First-principles data

formula, case, method, result
clean (100)-oriented TiN surface, "N atom (bonded to 2 C and Si, and to Ti of the surface) of intact adsorbed SiMe3(NMe2), θ = 0.86 nm⁻²", r2SCAN+rVV10, bond distance R(N–C) 1.48 Å; bond distance R(N–Si) 1.79 Å; N–Ti bond length to the surface 2.53 Å; height above the topmost non-hydrogen atom of the adsorbate-free surface 2.5 Å
"SiO2(101) (α-cristobalite, single SiOH: 4.9 nm⁻²)", "N atom (in a molecule with no bond to the surface; bonded to 2 C and Si; accepting an H bond from O) of intact adsorbed SiMe2(NMe2)2, θ = 0.61 nm⁻²", r2SCAN+rVV10, bond distance R(N–C) 1.47 Å; bond distance R(N–Si) 1.79 Å; H···A distance as acceptor A in O–H···A 1.45 Å; height above the topmost non-hydrogen atom of the adsorbate-free surface 2.0 Å